Crystal, Space group, Theory, Result
RhPtSb, "F4̄3m, No. 216", r²SCAN, states at the Fermi level 0.83 per eV per atom
NiPaF₆, "Fm3̄m, No. 225", r2SCAN+U, magnetisation 0.24 T